Calculated properties

1. SnSi2Te6 (C2/c), temperature: 300, bands: hse06, carriers: holes, doping: 19: strained cells' stresses (r2SCAN+rVV10) input longitudinal modulus for the AMSET calculation 36 GPa
2. K2SnSe3 (P-1): strained cells' stresses (r2SCAN+rVV10) input longitudinal modulus for the AMSET calculation 28 GPa
3. CdP₂ (I4₁22): strained cells' stresses (r2SCAN+rVV10) input longitudinal modulus for the AMSET calculation 95 GPa
4. Sr₃GaN₃ (P6₃/m), temperature: 900, bands: hse06, carriers: holes, doping: 19: strained cells' stresses (r2SCAN) input longitudinal modulus for the AMSET calculation 122 GPa
5. SnSi₂S₆ (C2/c): strained cells' stresses (r2SCAN+rVV10) input longitudinal modulus for the AMSET calculation 55 GPa
6. SrCuAs (P63/mmc): strained cells' stresses (r2SCAN) input longitudinal modulus for the AMSET calculation 126 GPa
7. Zn₂Ni₃O₈ (C2/m): strained cells' stresses (r2SCAN+U) input longitudinal modulus for the AMSET calculation 248 GPa
8. ZnAlAsSe (R3m): strained cells' stresses (r2SCAN) input longitudinal modulus for the AMSET calculation 120 GPa
9. InSbSe₃ (P2₁/m): strained cells' stresses (r2SCAN+rVV10) input longitudinal modulus for the AMSET calculation 65 GPa
10. Ba₂Zn₂Sb₂O (P6₃/mmc): strained cells' stresses (r2SCAN) input longitudinal modulus for the AMSET calculation 94 GPa
11. Li₂SrSiTe₄ (I4̄2m): strained cells' stresses (r2SCAN+rVV10) input longitudinal modulus for the AMSET calculation 51 GPa
12. chalcopyrite AgInS₂ (I4̄2d): strained cells' stresses (r2SCAN) input longitudinal modulus for the AMSET calculation 79 GPa
13. Cu₂ZnSiTe₂Se₂ (C2), temperature: 600, bands: hse06, carriers: electrons, doping: 19: strained cells' stresses (r2SCAN) input longitudinal modulus for the AMSET calculation 100 GPa
14. MgBeSi₂As₄ (I4̄), temperature: 900, bands: hse06, carriers: holes, doping: 19: strained cells' stresses (r2SCAN) input longitudinal modulus for the AMSET calculation 132 GPa
15. AgCd2GaSe2S2 (Cm): strained cells' stresses (r2SCAN+rVV10) input longitudinal modulus for the AMSET calculation 73 GPa
16. AlS (P63/mmc): strained cells' stresses (r2SCAN+rVV10) input longitudinal modulus for the AMSET calculation 64 GPa